Formula; Space group; Case; Functional; Result; experiment
thallium cadmium bromide (Tl2CdBr8); C2/m; -; r2SCAN+rVV10; "density 5.57 g/cm³; energy above competing phases 14 meV/atom; cohesive energy 2.32 eV/atom"; -
SrHgSb; C2/m; -; r2SCAN+rVV10; "density 7.74 g/cm³; energy above competing phases 26 meV/atom; cohesive energy 2.61 eV/atom; states at Fermi level 0.18 per eV per atom"; -
α-ThSi2-type lanthanum disilicide; -; -; r2SCAN; "density 4.94 g/cm³; energy above competing phases -14 meV/atom; cohesive energy 5.13 eV/atom; states at Fermi level 0.44 per eV per atom"; density = 5 g/cm³ (tetragonal, ThSi2 type)
Mn-Pd-Sn compound Mn3Pd5Sn2; R-3m; -; r2SCAN+rVV10; "density 9.79 g/cm³; energy above competing phases 17 meV/atom; cohesive energy 4.49 eV/atom; states at Fermi level 0.40 per eV per atom"; -
manganese iridium germanide (Mn3IrGe); P2_13; -; r2SCAN; "density 9.73 g/cm³; energy above competing phases -5 meV/atom; cohesive energy 4.47 eV/atom; states at Fermi level 0.47 per eV per atom"; -
Fe-Co compound Fe5Co3; Im-3m; -; r2SCAN; "density 8.30 g/cm³; energy above competing phases -1 meV/atom; cohesive energy 4.86 eV/atom; states at Fermi level 0.24 per eV per atom"; -
Ta9O21(PO4); I-4; -; r2SCAN+rVV10; "density 7.37 g/cm³; energy above competing phases 2 meV/atom; cohesive energy 7.35 eV/atom"; -
Hf2GeC MAX phase; -; -; r2SCAN; "density 11.59 g/cm³; energy above competing phases 24 meV/atom; cohesive energy 6.94 eV/atom; states at Fermi level 0.35 per eV per atom"; -
double perovskite NaLa2TaO6; -; -; r2SCAN; "density 6.93 g/cm³; energy above competing phases -5 meV/atom; cohesive energy 6.73 eV/atom"; -
Sr-Pd-Cd compound SrPdCd4; Pmma; -; r2SCAN; "density 7.51 g/cm³; energy above competing phases 19 meV/atom; cohesive energy 2.07 eV/atom; states at Fermi level 0.42 per eV per atom"; -
zinc-blende InSb; F-43m; -; r2SCAN+rVV10; "density 5.67 g/cm³; energy above competing phases -183 meV/atom; cohesive energy 2.92 eV/atom"; density = 5.775 g/cm³ (298 K), cohesive energy = 2.71 eV per atom (298 K, enthalpy of atomization at 25 C)
Pd5Au7; C2/m; -; r2SCAN; "density 16.11 g/cm³; energy above competing phases 31 meV/atom; cohesive energy 3.78 eV/atom; states at Fermi level 0.36 per eV per atom"; -
CaNiGe; P4/nmm; -; r2SCAN; "density 4.98 g/cm³; energy above competing phases 21 meV/atom; cohesive energy 4.10 eV/atom; states at Fermi level 0.70 per eV per atom"; -
lithium titanium vanadium oxide (Li4Ti5V3O16); Cm; -; r2SCAN+U; "density 3.95 g/cm³; energy above competing phases 16 meV/atom"; -
Na-Y-Au compound NaYAu2; Fm-3m; non-spin-polarized; r2SCAN; "density 9.81 g/cm³; cohesive energy 3.65 eV/atom; states at Fermi level 0.559 per eV per atom"; -
Rh7Pt5; C2/m; -; r2SCAN; "density 16.26 g/cm³; energy above competing phases 38 meV/atom; cohesive energy 5.51 eV/atom; states at Fermi level 1.60 per eV per atom"; -
TbAsS; Pnma; -; r2SCAN; "density 7.03 g/cm³; energy above competing phases -74 meV/atom; states at Fermi level 0.00 per eV per atom"; -
La5PTe4; I4/mmm; -; r2SCAN+rVV10; "density 6.32 g/cm³; energy above competing phases 36 meV/atom; cohesive energy 5.31 eV/atom; states at Fermi level 0.54 per eV per atom"; -
Mg-Ta-Ir compound Mg2TaIr3; P-3m1; -; r2SCAN; "density 14.75 g/cm³; energy above competing phases -19 meV/atom; cohesive energy 6.11 eV/atom"; -
Hf2GaN; P63/mmc; -; PBEsol; "density 12.10 g/cm³; energy above competing phases 8 meV/atom; states at Fermi level 0.28 per eV per atom"; -
hafnium chromium germanide (HfCrGe2); Pbam; -; r2SCAN; "density 9.66 g/cm³; energy above competing phases -12 meV/atom; cohesive energy 4.80 eV/atom; states at Fermi level 0.54 per eV per atom"; -
calcium iridium boride (CaIrB); C2/m; -; r2SCAN; "density 7.90 g/cm³; energy above competing phases 348 meV/atom; cohesive energy 5.43 eV/atom; states at Fermi level 0.56 per eV per atom"; -
Cu3PS4; Pmn21; no spin; r2SCAN; "density 4.24 g/cm³; cohesive energy 3.73 eV/atom"; -
potassium zinc antimonide (KZnSb); P4/nmm; -; r2SCAN+rVV10; "density 4.45 g/cm³; energy above competing phases 40 meV/atom; cohesive energy 2.26 eV/atom; states at Fermi level 0.15 per eV per atom"; -